r2SCAN predicts that Gd2IrTl2 (Pn-3m) has a density of 10.76 g/cm³, an energy above competing phases of 309 meV/atom, a cohesive energy of 4.11 eV/atom and a states at Fermi level of 0.92 per eV per atom.

r²SCAN+U gives Ca7Fe2O9 (P-3m1) a density of 3.85 g/cm³ and an energy above competing phases of 30 meV/atom.

r²SCAN+U+rVV10 predicts that Mn2Si2O7 (C2/m) has a density of 3.83 g/cm³.

r2SCAN predicts that CsMn2F5 (Pmmm) has a density of 4.65 g/cm³, an energy above competing phases of 55 meV/atom and a cohesive energy of 4.34 eV/atom.

r2SCAN predicts that CeRu4B4 (P42/n) has a density of 8.74 g/cm³, an energy above competing phases of 14 meV/atom, a cohesive energy of 6.54 eV/atom and a states at Fermi level of 0.18 per eV per atom.

r2SCAN predicts that ScMnP (Pnma) has a density of 4.73 g/cm³, a cohesive energy of 4.65 eV/atom and a states at Fermi level of 0.255 per eV per atom.

PBE predicts that ScGa(BO3)2 (R-3) has a density of 4.03 g/cm³, an energy above competing phases of 0 meV/atom and a cohesive energy of 6.35 eV/atom.

r2SCAN gives KFeO3 (P4mm) a density of 3.70 g/cm³, a cohesive energy of 4.19 eV/atom and a states at Fermi level of 0.13 per eV per atom.